Calculated properties

compound, system, functional, remark, result
gaseous Cu(nacnac)(C2H4), "name: (N,N'-dimethyl-2,4-pentanediiminato)(ethylene)copper", r2SCAN-D4//ωB97X-D3(BJ), not checked against measurements, vertical ionization energy 6.48 eV; adiabatic ionization energy 6.44 eV
gaseous Hf(NMe2)3(OAc), name: (acetato)tris(dimethylamido)hafnium, ωB97M-V//ωB97X-D3(BJ), not checked against measurements, vertical ionization energy 7.62 eV; adiabatic ionization energy 6.82 eV
gaseous WF5(NiPr2), name: (diisopropylamido)pentafluorotungsten, PBE0-D3(BJ)//ωB97X-D3(BJ), not checked against measurements, vertical ionization energy 9.59 eV; vertical electron affinity 2.07 eV; adiabatic electron affinity 2.46 eV; anion vertical detachment energy 2.89 eV
gaseous InCl2(hmds), name: (bis(trimethylsilyl)amido)dichloroindium, PBE0-D3(BJ)//ωB97X-D3(BJ), not checked against measurements, vertical ionization energy 8.60 eV; adiabatic ionization energy 8.11 eV; vertical electron affinity 0.40 eV; adiabatic electron affinity 1.96 eV; anion vertical detachment energy 3.14 eV
gaseous GeCl3(NHMe), name: trichloro(methylamino)germane, CCSD(T)//ωB97X-D3(BJ), not checked against measurements, vertical ionization energy 9.94 eV; adiabatic ionization energy 9.15 eV; adiabatic electron affinity 1.31 eV; anion vertical detachment energy 3.20 eV
gaseous P(SiMe3)Cl2, name: dichloro(trimethylsilyl)phosphine, B2GP-PLYP-D3(BJ)//ωB97X-D3(BJ), not checked against measurements, vertical ionization energy 8.67 eV; adiabatic ionization energy 8.07 eV; adiabatic electron affinity 1.25 eV; anion vertical detachment energy 3.17 eV
gaseous Co(acac)(C4H6), name: (acetylacetonato)(butadiene)cobalt, PBE0-D3(BJ)//ωB97X-D3(BJ), not checked against measurements, vertical ionization energy 7.09 eV
gaseous Co(iPr-amd)2, "name: bis(N,N'-diisopropylacetamidinato)cobalt", PBE0-D3(BJ)//ωB97X-D3(BJ), "not checked against measurements; not a one-electron transition, so may not be a spectrum's first strong band", vertical ionization energy 6.43 eV
gaseous Sc(OAc)3, name: tris(acetato)scandium, PBE0-D3(BJ)//ωB97X-D3(BJ), not checked against measurements, vertical ionization energy 10.16 eV; adiabatic ionization energy (the cation is rearranged) 9.46 eV
gaseous SnMe3(OSiH3), name: trimethyl(siloxo)tin, CCSD(T)//ωB97X-D3(BJ), not checked against measurements, vertical ionization energy 9.87 eV; adiabatic ionization energy 9.00 eV
gaseous CrOCl4, name: tetrachlorooxochromium, ωB97M-V//ωB97X-D3(BJ), not checked against measurements; spin-contaminated, vertical ionization energy 10.85 eV
gaseous Ti(allyl)Cl3, name: (allyl)trichlorotitanium, CCSD(T)//ωB97X-D3(BJ), not checked against measurements, vertical ionization energy 9.22 eV; adiabatic ionization energy (the cation is rearranged) 8.90 eV; vertical electron affinity 1.88 eV; adiabatic electron affinity 2.31 eV; anion vertical detachment energy 2.65 eV
gaseous IrCp(NCMe), name: (acetonitrile)(cyclopentadienyl)iridium, r2SCAN-D4//ωB97X-D3(BJ), not checked against measurements, vertical ionization energy 7.54 eV; adiabatic ionization energy (the cation is rearranged) 6.98 eV; vertical electron affinity 0.25 eV; anion vertical detachment energy 0.84 eV
gaseous VH(OEt)3, name: triethoxohydridovanadium, B2GP-PLYP-D3(BJ)//ωB97X-D3(BJ), not checked against measurements, vertical ionization energy 6.86 eV; adiabatic ionization energy (the cation is rearranged) 6.20 eV; vertical electron affinity 0.24 eV; adiabatic electron affinity 1.26 eV; anion vertical detachment energy 2.06 eV
gaseous MoCpBr2, name: dibromo(cyclopentadienyl)molybdenum, CCSD(T)//ωB97X-D3(BJ), not checked against measurements, vertical ionization energy 7.44 eV; adiabatic ionization energy 7.21 eV; vertical electron affinity 1.72 eV; adiabatic electron affinity 1.94 eV; anion vertical detachment energy 2.07 eV
gaseous La(NH2)(OEt)2, name: amidodiethoxolanthanum, PBE0-D3(BJ)//ωB97X-D3(BJ), not checked against measurements, vertical ionization energy 8.07 eV; adiabatic ionization energy 7.35 eV; vertical electron affinity 0.35 eV; adiabatic electron affinity 0.44 eV; anion vertical detachment energy 0.56 eV
gaseous Hf(SiH3)(NMe2)3, name: tris(dimethylamido)(silyl)hafnium, r2SCAN-D4//ωB97X-D3(BJ), not checked against measurements, vertical ionization energy 7.33 eV; adiabatic ionization energy 7.26 eV
gaseous ScCl2(NEt2), name: dichloro(diethylamido)scandium, PBE0-D3(BJ)//ωB97X-D3(BJ), not checked against measurements, vertical ionization energy 8.20 eV; adiabatic ionization energy 7.69 eV; vertical electron affinity 0.36 eV; adiabatic electron affinity 1.09 eV; anion vertical detachment energy 1.36 eV
gaseous Mg(NEt2)(OH), name: (diethylamido)(hydroxo)magnesium, CCSD(T)//ωB97X-D3(BJ), not checked against measurements, vertical ionization energy 7.50 eV; adiabatic ionization energy 7.27 eV; adiabatic electron affinity 0.27 eV; anion vertical detachment energy 1.00 eV
gaseous ZrCl3(OAc), name: (acetato)trichlorozirconium, CCSD(T)//ωB97X-D3(BJ), not checked against measurements, vertical ionization energy 11.40 eV; adiabatic ionization energy 10.44 eV; vertical electron affinity 0.76 eV; adiabatic electron affinity 1.26 eV; anion vertical detachment energy 1.79 eV
gaseous Pt(vtms)(CO)2, name: dicarbonyl(vinyltrimethylsilane)platinum, r2SCAN-D4//ωB97X-D3(BJ), not checked against measurements, vertical ionization energy 8.63 eV; adiabatic ionization energy 8.10 eV; vertical electron affinity 0.52 eV; adiabatic electron affinity 0.78 eV; anion vertical detachment energy 0.88 eV
gaseous Fe(CO)4(PMe3), name: tetracarbonyl(trimethylphosphine)iron, PBE0-D3(BJ)//ωB97X-D3(BJ), not checked against measurements; the double hybrid and the other functionals disagree, vertical ionization energy 7.49 eV; adiabatic ionization energy 6.74 eV; adiabatic electron affinity (the anion is in loosely held pieces) 0.40 eV
gaseous Ti(OMe)4(OMe2), name: (dimethyl ether)tetramethoxotitanium, PBE0-D3(BJ)//ωB97X-D3(BJ), not checked against measurements, vertical ionization energy 8.82 eV; adiabatic ionization energy 7.96 eV; adiabatic electron affinity 0.31 eV; anion vertical detachment energy 1.02 eV
gaseous ScEt2(NH2), name: amidodiethylscandium, CCSD(T)//ωB97X-D3(BJ), not checked against measurements, vertical ionization energy 8.03 eV; adiabatic ionization energy 7.32 eV; adiabatic electron affinity (the anion is rearranged) 0.36 eV; anion vertical detachment energy (the anion is rearranged) 0.72 eV
gaseous InH(NMe2)2, name: bis(dimethylamido)hydridoindium, CCSD(T)//ωB97X-D3(BJ), not checked against measurements, vertical ionization energy 7.51 eV; adiabatic ionization energy 7.21 eV; adiabatic electron affinity 0.58 eV; anion vertical detachment energy 1.54 eV
gaseous Zr(NMe2)3(SMe), name: tris(dimethylamido)(methanethiolato)zirconium, B2GP-PLYP-D3(BJ)//ωB97X-D3(BJ), not checked against measurements, vertical ionization energy 7.81 eV; adiabatic ionization energy 7.08 eV; adiabatic electron affinity -0.15 eV; anion vertical detachment energy 0.32 eV